r²SCAN gives a (111)-oriented surface of hafnium copper silicide (HfCuSi₂) [P4/nmm] a WF of 4.46 eV. r²SCAN gives the (101) surface of Y4HfN5 [C2/m] a WF of 1.78 eV. r²SCAN gives the (109) surface of VZn2 [I4/mmm] a WF of 4.35 eV. r²SCAN gives a (0001)-oriented surface of hafnium rhodium carbide (Hf₃Rh₂C₂) [P3̄m1] a WF of 4.50 eV. r²SCAN gives a (101̄0)-oriented surface of molybdenum mononitride (MoN) [P6₃/mmc] a WF of 4.82 eV. When MoN (phase not stated) is measured, the work function is 5.33 eV (capacitor top electrode material). r²SCAN predicts that the (10-11) surface of Lu5Ge3 [P63/mcm] has a WF of 3.37 eV. r²SCAN predicts that a (211)-oriented surface of barium palladium oxide (BaPdO₃) [Pm3̄m] has a WF of 5.45 eV. r²SCAN gives the (211) Heusler Fe₂VSi surface a WF of 4.12 eV. r²SCAN predicts that the (301) surface of Pm2YSi2 [P4/mbm] has a WF of 3.17 eV. r²SCAN predicts that the (107) intermetallic Fe₂Co₃ surface [I4/mmm] has a WF of 4.61 eV. r²SCAN gives a (103)-oriented surface of yttrium copper germanide (YCu₆Ge₂) [P4/mmm] a WF of 4.26 eV. r²SCAN predicts that the (0001) surface of Zr5GaSn3 [P63/mcm] has a WF of 3.49 eV.